| crystal | system | theory | remark | reaction barrier referenced to the separately adsorbed reactants [eV] |
|---|---|---|---|---|
| reaction Ir(acac)(CO)2* + O* → Ir(CH3C(O)CC(CH3)O)(CO)2* + OH* on Ir(211) | acac: acetylacetonate | optB88-vdW//rev-vdW-DF2 | the same calculation in rev-vdW-DF2 missed its lab check | 2.28 |
| surface reaction between Al(CH3)3* and MoO2I2* giving Al(CH3)3I* and MoO2I* on molybdenum (110) | - | r2SCAN+rVV10//rev-vdW-DF2 | the same calculation in rev-vdW-DF2 missed its lab check; close to its periodic image, so may depend on the cell's size; only an estimate, as no saddle converged | 1.37 |
| MoI2_ads + H_ads → MoI_ads + HI_ads on Mo2N(001) (β phase, Mo/N-terminated) | - | optB88-vdW//rev-vdW-DF2 | the same calculation in rev-vdW-DF2 missed its lab check; the program warned about an electronic state; probably too high; only an estimate, as no saddle converged | 2.26 |
| surface reaction between AlH3Cl* and WCl4* giving WHCl4* and AlH2Cl* on tungsten (110) | - | RPBE//rev-vdW-DF2 | only an estimate, as no saddle converged | 0.77 |
| the reaction CH3OH* + F* → CH3O* + HF* on Ru(0001) | - | optB88-vdW//rev-vdW-DF2 | the same calculation in rev-vdW-DF2 missed its lab check; a lower minimum lies just before the saddle | 0.22 |
| the reaction Al(CH3)3* + TiCl4* → Al(CH3)3Cl* + TiCl3* on Al-terminated γ-TiAl(110) | - | rev-vdW-DF2 | this method missed its lab check; only an estimate, as no saddle converged; further bonds break past the saddle | 1.31 |
| reaction AlH3* + CuCl* → AlH3Cl* + Cu* on Cu(111) | - | optB88-vdW//rev-vdW-DF2 | the same calculation in rev-vdW-DF2 missed its lab check; a lower path, on which other bonds change too, may exist; further bonds break past the saddle | 0.22 |
| the reaction CHCHCHCCHC* + O* → CCHCHCCHC* + OH* on Rh(111) | - | r2SCAN+rVV10//rev-vdW-DF2 | the same calculation in rev-vdW-DF2 missed its lab check; the slab's lower magnetic state isn't used | 1.43 |
| reaction H2* + O* → OH* + H* on Mo/Si-terminated tetragonal MoSi2(110) | - | r2SCAN+rVV10//rev-vdW-DF2 | the same calculation in rev-vdW-DF2 missed its lab check | 1.11 |
| reaction Mo(OH)* + H* → Mo* + H2O* on Si-terminated Mo3Si(110) | - | optB88-vdW//rev-vdW-DF2 | the same calculation in rev-vdW-DF2 missed its lab check; the saddle is only one stage's, and another may be higher; DFT didn't follow the whole path | 1.71 |
| the reaction Ta(NH)Br* + H* → Ta(NH)* + HBr* on N-terminated ε-TaN(10-11) | - | optB88-vdW//rev-vdW-DF2 | the same calculation in rev-vdW-DF2 missed its lab check; only an estimate, as no saddle converged; the top lies below the separated reactants or products | 2.62 |
| the reaction TiF2* + H* → TiF* + HF* on Al-terminated Al3Ti(110) | - | optB88-vdW//rev-vdW-DF2 | the same calculation in rev-vdW-DF2 missed its lab check; the saddle is only one stage's, and another may be higher; DFT didn't follow the whole path | 2.39 |
| Si2H6* + Br* → SiH3SiH2* + HBr* on the Si-terminated C49-TiSi2(021) surface (lattice parameters a < c < b) | - | rev-vdW-DF2 | this method missed its lab check; probably too high; only an estimate, as no saddle converged | 0.59 |
| reaction NiCp(NO)* + H* → Ni(NO)* + CpH* on Ni/Si-terminated NiSi(111) | - | rev-vdW-DF2 | this method missed its lab check; the path may rise further; a lower path, on which other bonds change too, may exist; only an estimate, as no saddle converged; further bonds break past the saddle | 1.77 |
| Al(CH3CH(CH2)CH3)_ads + H_ads → Al_ads + CH3CH(CH3)CH3_ads on an Al3Sc(111) slab with a mixed Al/Sc top layer | - | r2SCAN+rVV10//rev-vdW-DF2 | the same calculation in rev-vdW-DF2 missed its lab check | 1.99 |
| bimolecular surface step from Al(N(CH3)2)2* + TaBr5* to Al(N(CH3)2)2Br* + TaBr4* on Al3Ta(110) terminated by Al atoms | - | optB88-vdW//rev-vdW-DF2 | the same calculation in rev-vdW-DF2 missed its lab check; only an estimate, as no saddle converged; further bonds break past the saddle | 0.03 |
| the reaction Ir(CH2CHCH2)3* + H* → Ir(CH2CHCH2)2* + CH3CHCH2* on Al/Ir-terminated IrAl(110) | - | RPBE//rev-vdW-DF2 | only an estimate, as no saddle converged | 1.02 |